Si5C3 in I-42m by r²SCAN -> theoretical largest energy gap near the Fermi level 0.429 eV, theoretical ε(lowest unoccupied) − ε(highest occupied) 0.429 eV